According to SCAN+rVV10, I2K2LiORb [I4mm] has a calculated band gap of 2.26 eV.
According to DFT-PBEsol, SrEuPt2Ge6 [Amm2] has a calculated band gap of 0.00 eV.